Computed values

Formula	Symmetry	Case	Theory	Remark	Result
clean (111) facet of Cu	-	reaction [C5H9O2]* + Hf(NMe2)4 → NMe2* + [C5H9O2]Hf(NMe2)3* (Hf(NMe2)4 = tetrakis(dimethylamido)hafnium) at a full inhibitor layer of pivalic acid (bound by tBuCOOH → C5H9O2* + ½ H2; 3.4 per nm²), less one molecule per cell,, 1.48 nm² of surface per supercell	optB88-vdW//r²SCAN+rVV10	not checked against measurements; an unconfirmed saddle	apparent activation energy relative to the separated reactants -0.06 eV; activation barrier from the adsorbed state 1.27 eV
amorphous HfO2 with 6.7 OH/nm²	-	reaction Hf(NMe2)4 → HfC8H24N4(H)* (in which the surface's O-H bond parts, with what it took from the surface in brackets; Hf(NMe2)4 = tetrakis(dimethylamido)hafnium) at a full inhibitor layer of hexamethyldisilazane (bound by SiMe3(NHSiMe3) + H* → SiC3H9* + SiC3H11N; 2.5 per nm²), 1.19 nm² of surface per supercell	ωB97M-V//r²SCAN+rVV10	not checked against measurements; one patch of a glass that a learned potential made	apparent activation energy relative to the separated reactants -0.51 eV; activation barrier from the adsorbed state 0.40 eV; inhibitor-induced shift in transition-state energy (inhibited minus uninhibited surface, each at its best site) 2.13 eV
c-In2O3	-	V_O-V_In complex, charge 0, spin 1/2, on the In site with 6 O at a mean 2.19 Å, about C1 symmetry, nucleus: O with 4 In at 2.18 to 2.24 Å, 2.66 Å from the atom with the most spin	r²SCAN on HSE06 geometries	this charge is never the stable one	oxygen-17 quadrupole coupling constant (QCC) -0.92 MHz; net spin within the atom's Voronoi cell 0.083 electrons
an isolated pair of neutral C and Ba atoms	-	lowest electronic state found, spin-unrestricted	scalar-relativistic r²SCAN	-	net number of unpaired electrons at 1 Å 0.00; net number of unpaired electrons at 1.1 Å 0.00; net number of unpaired electrons at 1.2 Å 0.00; net number of unpaired electrons at 1.3 Å 0.00; net number of unpaired electrons at 1.4 Å 0.00; net number of unpaired electrons at 1.5 Å 0.00
amorphous SiO2 with 4.1 OH per nm²	-	reaction O-H* + InCp → O-In* + CpH (InCp = (cyclopentadienyl)indium), 1.45 nm² cell	r²SCAN+rVV10	this method missed its lab check on barriers; one patch of a glass that a learned potential made; the adsorbed and transition states count from slightly different forms of the surface; the slab has a lower form	activation barrier from the adsorbed state 0.84 eV
Si(111), with one H on each top Si atom	-	ordered monolayer of the alkene C13H26 (Si-H* + R-CH=CH2 → Si-CH2CH2R*, R = undecyl), 3.13 molecules per nm², 2 per cell	rev-vdW-DF2	-	tail gauche bond count 0 per cell; mean number of surface anchoring bonds 1 per molecule; mean d(C_mol–Si_surf) 1.92 Å
RuO4 adsorbed on the clean NiSi(010) surface, indexed in the Pnma setting with b shortest	-	not dissociated, surface concentration 0.89E14 cm-2	vdW-DF2	not checked against measurements; may include a relaxation of the slab itself; partly dissociated, with a bond stretched by over 18%; the thin slab distorts; the surface is metastable, as it has a lower form; at best metastable, as a reacted form is lower in r2SCAN+rVV10	adsorption energy, defined as E(adsorbate/surface) − E(surface) − E(free adsorbate) -5.91 eV
In-Ga-Zn oxide (amorphous, 2:1:1 metal atomic ratio)	-	In atom (bonded to 6 O at 2.11 to 2.30 Å), quenched, defect-free, sample ID 4	DFT-r2SCAN	such values missed their lab check, which had only other elements; a learned potential made the glass	¹¹⁵In quadrupolar coupling constant C_Q 168 MHz; asymmetry parameter η of the electric field gradient tensor 0.78
Mo(110), with half a layer of O in threefold hollows (2×1)	-	C atom (in CH3O3S; bonded to 3 H and S) of reacted MeSO3H (split into CH3O3S (on Mo) and H (on O)), coverage 0.89 per nm²	r²SCAN ΔSCF on r²SCAN+rVV10 geometries	not checked against measurements; other products may be lower	initial-state part of the C 1s shift (relative to C bonded to 3 H and S in gaseous MeSO3H, after adding the adsorbate-free surface's work function) 0.95 eV
surface-bound NO on the (0001) facet of ruthenium	-	slab area 1.02 × 10⁻¹⁴ cm² per cell	rev-vdW-DF2	-	Φ at 1.0 adsorbates per nm² 5.58 eV; mean net charge per adsorbate from Bader analysis, coverage 1.0 per nm² -0.66 e; Φ at 3.9 adsorbates per nm² 6.16 eV; mean net charge per adsorbate from Bader analysis, coverage 3.9 per nm² -0.58 e; Φ at 7.9 adsorbates per nm² 6.49 eV; mean net charge per adsorbate from Bader analysis, coverage 7.9 per nm² -0.50 e
the reaction HfCp(NH)* → HfCpN* + H* on Hf/N-terminated HfN(100)	-	-	RPBE//rev-vdW-DF2	the program warned about an electronic state; the barrier may be too low, as DFT didn't follow the whole path	E_a from the adsorbed reactant 1.07 eV
O vacancy at the 180° domain wall on (100) in tetragonal BaTiO3	-	biaxially clamped to SrTiO3 along a and b, defect charge state +2, located at (0.5, 0, 0.5) of the paraelectric parent cell, periodic wall area 65 Å² per defect	LDA on r²SCAN+rVV10 geometries	not checked against measurements; uncorrected for its images' field, which can attract the wall	E_b to the domain wall (positive if attractive) 0.005 eV; absolute difference in defect energy between the two domains 0.001 eV
anatase (TiO2)	-	Ir_Ti, chemical potentials referenced to the elemental phases	rev-vdW-DF2 with HSE06 band edges	not checked against measurements	formation energy for E_F in the middle of the band gap 8.17 eV; thermodynamically stable charge state at E_F = E_VBM + E_g/2 1 e
the reaction SiH2I2* → SiH2I* + I* on Si-terminated MnP-type RhSi(011) (axes b < a < c)	-	-	r²SCAN+rVV10//rev-vdW-DF2	the same calculation in rev-vdW-DF2 missed its lab check; it probably has a faster way to split	E_a from the adsorbed reactant 0.56 eV; transition-state energy relative to the gas-phase reactant -0.27 eV
Nb(CH2)* on Si-terminated NbSi2(10-12)	-	-	optB88-vdW//rev-vdW-DF2	the same calculation in rev-vdW-DF2 missed its lab check	reaction energy of formation from solid niobium, gaseous CH4 and gaseous H2 0.79 eV
H_i in low-density a-InGaZnO4 (ρ = 5.53 g/cm³)	-	averaged over samples, E_F at the CBM, relative to ½H2	HISS	a learned potential made the glass; the activation energy is too high, to judge by measurements	formation energy of the most stable site plus percolation barrier for migration, charge +1 0.77 eV
In-Ga-Zn oxide (amorphous, 1:3:6 metal atomic ratio)	-	O atom (neighbours Zn at 1.88 Å (which has 4 O), Zn at 1.99 Å (4 O), Zn at 2.03 Å (4 O), Zn at 2.09 Å (4 O); 3.8 Å from the defect) at an O vacancy (charge 0; the missing O was bonded to 2 Ga and 2 Zn; nearest metals Ga at 1.4 Å, Ga at 1.6 Å, Zn at 2.1 Å, Zn at 2.5 Å and Zn at 3.3 Å)	LAK on r²SCAN geometries	such values missed their lab check; a learned potential made the glass	oxygen-17 quadrupolar coupling C_Q 2.02 MHz; asymmetry parameter η of the electric field gradient tensor 0.64
capture of a free electron by vapor-phase Rh(CO)2(NO) with dissociation to Rh(CO)(NO)⁻ + CO	-	-	ωB97M-V//ωB97X-D3(BJ)	not checked against measurements; spin-contaminated	thermodynamic threshold energy at 0 K -0.10 eV
Ir(PF3)2 adsorbate on the Al/Ir-terminated IrAl(110) facet	-	-	RPBE//rev-vdW-DF2	the same calculation in rev-vdW-DF2 missed its lab check	formation energy taking Ir(s), HF(g), PH3(g) and H2(g) as the reference states -3.56 eV
the gas-phase dissociative ionization e⁻ + IrOCl4 → IrOCl3 + Cl⁺ + 2 e⁻	-	-	r²SCAN-D4//ωB97X-D3(BJ)	not checked against measurements	thermodynamic threshold energy at 0 K 14.79 eV
gaseous AlBr3	-	name: aluminium tribromide	B2GP-PLYP-D3(BJ)//ωB97X-D3(BJ)	-	vertical ionisation energy (VIE) 10.74 eV; adiabatic IP 10.41 eV
gas-phase dissociation AlCl2(NMe2)⁺ → AlCl(NMe2)⁺ + Cl	-	-	ωB97M-V//ωB97X-D3(BJ)	not checked against measurements	ΔE of dissociation at 0 K 3.77 eV
MgAl2O4 spinel	Fd-3m	Mo_Al	r²SCAN with HSE06 band edges	-	highest stable defect charge state 3 e; lowest thermodynamically stable charge state -1 e
interstitial S atom inside a free-standing 2H-WS2 monolayer at +4% biaxial strain	-	-	DFT-HSE06	the carrier is lower when delocalised; the same atoms are lower as another defect; one charge is never the lowest in HSE06 (negative U); such values missed their lab check	acceptor ionization energy (0/−) 1.87 eV; (0/−) CTL below the CBM -0.49 eV; (0/-1) charge transition level relative to the vacuum level -4.02 eV